Crystal & Space group & Case & Method & Result \\
\hline
MgB$_{2}$C$_{2}$ & Pnnm, orthorhombic & neutral vacancy on the magnesium sublattice (VMg), 60-atom cell & r2SCAN & average nearest-neighbor outward relaxation at the defect site 0.031 Å; largest atomic shift in the host crystal 0.243 Å \\
Ru-Co-Al compound Ru$_{2}$CoAl$_{3}$ & P4/nmm, tetragonal & - & HSE06 & calculated band gap 0.00 eV \\
In5AsSb4 & I-4 & (100) surface, 5.1 Å film & GAM & EA 4.13 eV \\
GaAuBrI$_{3}$ & P1, triclinic & freestanding sheet, 2 layers & rev-vdW-DF2 & calculated E$_{g}$^dir 1.810 eV \\
PdSnSe$_{2}$ (palladium tin selenide) & R-3m, rhombohedral & (11-20)-oriented surface, 7.9 Å film & r2SCAN & calculated band gap 0.00 eV \\
La$_{2}$AlSi (lanthanum aluminum silicide) & P2$_{1}$/m, monoclinic & - & PBEsol & minimum optical phonon frequency ω$_{min}$ at the Γ point (imaginary modes negative) 69.88 cm^-1 \\
VSiO3 & - & (001) film, about 10 Å thick (on the ordered crystal's own axes), with S for the outermost O & PBEsol & average nearest-neighbor distance 1.803 Å; thickness d from the bottommost to the topmost atom 9.865 Å; first-neighbor distance from a substitutional site to the film's host atoms 2.093 Å \\
LiAgGa2S4 & I-4 & Au substituting for Ag, 1 in 4 & DD-RSH-CAM & calculated largest spacing between adjacent energy levels near the Fermi level 3.399 eV; calculated ε(lowest unoccupied) − ε(highest occupied) 3.399 eV \\
Ti-Nb-Mo compound TiNb$_{5}$Mo$_{6}$ & Immm, orthorhombic & (001)-oriented surface, 13.5 Å film & HISS & calculated band gap 0.00 eV \\
Sr-Zn compound SrZn$_{3}$ & C2/m, monoclinic & aluminum incorporated on the zinc sublattice (AlZn) (site 3 of 3), 1 in 27 & HISS & density of states N(E) averaged over approximately E$_{F}$ ± 0.4 eV 0.396 states/eV per atom \\
Mn-Co-Pd-Ni compound MnCoPd$_{2}$Ni$_{8}$ & I4mm, tetragonal & - & LDA & magnetic moment 0.85 Bohr magnetons per atom \\
Mo$_{3}$NbS$_{4}$Se$_{4}$ & Cm, monoclinic & freestanding sheet, 1 layer & r2SCAN+D3(BJ) & WF 5.75 eV \\